According to PET-OMAD-S (machine-learned potential), InGaAlP3 (space group Imm2) (+1% biaxial strain in the (001) plane) has an energy relative to the unstrained cell of 1.411 meV/atom and a mean in-plane stress, positive in tension of 1.029 GPa.